Formula & Symmetry & Case & Functional & Bader atomic charge at a single O site (distance to defect centre: 2.2 Å) [e] & Mean QTAIM charge q(O) of 2 atoms 2.3 Å from the centre of the defect [e] & Bader atomic charge at a single O site (distance to defect centre: 2.7 Å) [e] & Bader atomic charge at a single Hf site (distance to defect centre: 2.8 Å) [e] & Bader atomic charge at a single O site (distance to defect centre: 2.9 Å) [e] & Bader atomic charge at a single Hf site (distance to defect centre: 3.1 Å) [e] \\
\hline
monoclinic HfO2 & P21/c & F on O's site next to Lu on Hf's site, charge 0, on the O site with 3 Hf at 2.04 to 2.14 Å & DFT-r2SCAN & -1.37 & -1.31 & -1.37 & 2.66 & -1.36 & 2.66 \\